Calculated properties

| Formula | Space group | Theory | Heat of formation [eV atom⁻¹] |
|---|---|---|---|
| tetragonal Mg-Pd-Ga compound MgPdGa5 | P4/mmm | r²SCAN | -0.2 |
| monoclinic Mg-Nb-Rh-Bi compound MgNb2Rh3Bi3 | Cc | r²SCAN | -0.4 |